First-principles data

| Crystal | Symmetry | Theory | Calculated direct gap Eg^dir [eV] |
|---|---|---|---|
| Ba3Y2Ge3O12 | Ia-3d, #230 | HSE06 hybrid DFT | 4.52 |